Calculated properties

monoclinic ZrO2, chlorine on the oxygen site paired with silicon on the zirconium site, net charge -1, oxygen site of coordination number 3, defect symmetry C1; HSE06 at r2SCAN's lattice; mean Si–O distance (defect Si to 2 O neighbours): 1.695 angstrom
Ag (space group Fm-3m), Os on Ag's site at the intrinsic stacking fault on (111); r²SCAN (remark: not checked against measurements); segregation energy at the site closest to the fault plane (negative = bound): 0.067 eV; minimum segregation energy among sites near the fault, negative if attractive: 0.002 eV